1. hydroxylated α-cristobalite SiO2(101) (single silanols, 4.9 OH/nm²), band of the Si-O stretch of OH bonded to Si (mixed with the motion of the slab's own bonds; bend of OH bonded to Si; the higher in wavenumber of 2 such; 4 modes per cell) at the reacting site after the step O-H* + MoCl5 → O-MoCl4* + HCl, slab model with a cell area of 1.6 nm²: rev-vdW-DF2 (remark: not checked against measurements; the product may have lower forms) absolute IR intensity A per cell (E-field perpendicular to the surface) 150 km/mol